{"compound": "monoclinic hafnium oxide", "system": "Nb–S defect pair (Nb_Hf–S_O), charge 0, spin 1/2, on the O site with 3 Hf at a mean 2.08 Å, about C1 symmetry, nucleus: Hf with 7 O at 2.04 to 2.25 Å, 3.35 Å from the atom with the most spin", "method": "r²SCAN on HSE06 geometries", "remark": "hardly checked against measurements for such a metal; the isotropic part lacks core polarization", "A_iso(¹⁷⁷Hf) [MHz]": 15.7, "¹⁷⁷Hf anisotropic hyperfine parameter b (A∥ = a + 2b) [MHz]": -0.37}